The reaction O-H* + SiH2Cl2 → O-SiH2Cl* + HCl (first ligand exchange) on hydroxylated bixbyite In2O3(111), with 3.4 bridging OH per nm² (1.78 nm² cell) was studied in r²SCAN+rVV10 (remark: not checked against measurements; includes a rearrangement of the surface), where its adsorption energy before reaction (negative if bound) equals -1.68 eV. The reaction H2O(g) + Cl* → OH* + HCl(g) (exchange with a surface group; the molecule's H atom bonds to the surface group's Cl atom, and the rest of the molecule stays on the surface) at a surface Al atom on otherwise clean AlN(10-10) surface (a neighbouring N bears H, 1.23 nm² cell) was studied in RPBE//r²SCAN+rVV10 (remark: not checked against measurements), where its adsorption energy before reaction (negative if bound) equals 0.32 eV, its reaction energy (from the separated reactants to the separated products) equals 0.61 eV, its reaction energy (from the separated reactants to the adsorbed products, before desorption) equals 0.28 eV and its desorption energy of the gaseous product equals 0.33 eV. The reaction Si2H6(g) → SiH3* + SiH3* (dissociative adsorption; SiH3 goes to the In atom and SiH3 to the P atom) at two bonded surface atoms (bare In and bare P) on bare InP(111)A-(2×2) (1.80 nm² cell) was studied in r²SCAN+rVV10 (remark: not checked against measurements), where its adsorption energy before reaction (negative if bound) equals -0.40 eV and its reaction energy (from the separated reactants to the product) equals -0.51 eV. The etch step (*Ge)SiH2(OH) + H2O(g) → *GeH + SiH2(OH)2(g) (H2O breaking the last Si-Ge back bond) on Ge(111), with one H on each top Ge atom (1.25 nm² cell) was studied in HSE06-D3(BJ)//r²SCAN+rVV10 with a CCSD(T) cluster correction (remark: not checked against measurements), where its adsorption energy before reaction (negative if bound) equals -0.33 eV, its reaction energy (from the separated reactants to the separated products) equals -0.62 eV, its reaction energy (from the separated reactants to the adsorbed products, before desorption) equals -0.89 eV and its desorption energy of the gaseous product equals 0.27 eV.